DFT results

DFT-HSE06 run on Ti3Sn (Pm-3m), Cu substituting for Sn, 1 in 8 finished: substitutional energy = 1.69 eV
DFT-HSE06 run on Fe2CoNiGe8 (No. 71) finished: average DOS within approximately ±0.4 eV of the Fermi level = 0.210 states/eV per atom, electron spin polarization in an energy window around EF = -2.56 %, largest on-site spin moment = 1.758 μ_B
rVV10 run on W3VS6Se2 (Imm2) finished: average DOS within approximately ±0.4 eV of the Fermi level = 0.354 states/eV per atom
DFT-HSE06 run on Co4Fe4PdPt3Ni4 (No. 12) (remark: doubtful: it includes the strain energy of another functional's geometry) finished: formation enthalpy = -0.30 eV atom⁻¹
DFT-HSE06 run on AlB3PAs3 (No. 6), neutral arsenic-on-phosphorus antisite defect, supercell of 32 atoms finished: average DOS within approximately ±0.4 eV of the Fermi level = 0.006 states/eV per atom
DFT (LDA) run on Sc3IrGa2Al3, thin film exposing the (10-10) face, film thickness ~12 Å, plane indexed on the ordered lattice finished: WF = 3.79 eV
DFT (LDA) run on Pt2Cu3Al2(11-20) (No. 160), 4.1 Å thick (remark: doubtful: it includes the strain energy of another functional's geometry) finished: specific surface energy = 2.18 J m⁻²
r2SCAN+D3(BJ) run on Hf3Ta2Se10 (C2/m), sheet, 2 layers finished: calculated Eg = 0.00 eV
EV93 run on CuCd2GaS4 (Cm), (010) surface, 9.7 Å film finished: ionization potential = 4.50 eV
BEEF-vdW run on Nb5Pd4Au (P4/mmm) finished: average DOS within approximately ±0.2 eV of the Fermi level = 0.825 states/eV per atom
mBEEF run on ScTaCr4 (No. 216), hafnium atom occupying a scandium lattice site, substituted fraction x = 1/4 finished: average DOS within approximately ±0.4 eV of the Fermi level = 0.627 states/eV per atom
HISS+SOC run on BaGaSnH (No. 156) finished: calculated min. direct gap = 0.927 eV
DFT (LDA) run on CoPt3, thin film exposing the (111) face, t ≈ 11 Å, outermost Co atoms replaced with Zn finished: WF = 5.65 eV
DFT-r2SCAN run on K4ThSe4 (No. 2) finished: average volume per atom = 37.3 A^3/atom
OFR2 run on Fe11Si5 (No. 221) finished: average DOS within approximately ±0.4 eV of the Fermi level = 0.733 states/eV per atom, largest on-site spin moment = 2.595 μ_B
DFT-r2SCAN run on TiPd7 (No. 225), neutral titanium-on-palladium antisite defect (next to 10 Pd and 2 Ti), supercell of 32 atoms finished: average DOS within approximately ±0.4 eV of the Fermi level = 0.824 states/eV per atom
DFT-r2SCAN run on Cd4HgS4Se (No. 8), neutral sulfur-site vacancy (site 1 of 4), 30-atom supercell, elemental reference states finished: E_f = 3.05 eV
PBEsol+DMFT run on CaMnFeSi2 (No. 119), platinum atom occupying an iron lattice site, substituted fraction x = 1/5 finished: long-time d-shell moment in the paramagnet (maximum over sites) = 2.342 μ_B, maximum short-time (τ = 0) d-shell moment = 2.824 μ_B
mBEEF run on CaF2-type cobalt disilicide, titanium atom occupying a cobalt lattice site, substituted fraction x = 1/8 (remark: doubtful: it includes the strain energy of another functional's geometry) finished: substitutional energy = 1.53 eV
HSE06+D3(BJ) run on HfZr2PtTe8 (No. 156), antimony atom occupying a tellurium lattice site (site 3 of 8), substituted fraction x = 1/32 finished: substitutional energy = 1.44 eV
OFR2 run on Zr2SnS6 (P-3m1) finished: calculated maximum gap around the Fermi energy = 1.162 eV, calculated energy separation between the highest filled and lowest empty states = 1.162 eV
DFT-r2SCAN run on BaMg5Pt2(010) (No. 71), 8.2 Å thick finished: nearest-neighbor distance averaged over all atoms = 2.749 Å, distance between the top and bottom atomic planes of the slab = 6.920 Å, smallest interatomic separation = 2.570 Å
PET-OMAD-S (machine-learned potential) run on Y3Al4Ge2 (P31m), Ga substituting for Ge, 1 in 6 finished: substitutional energy = 0.28 eV
DFT-HSE06 run on Au8CuGe2(010) (No. 12), 5.3 Å thick (remark: doubtful: it includes the strain energy of another functional's geometry) finished: specific surface energy = 0.73 J m⁻²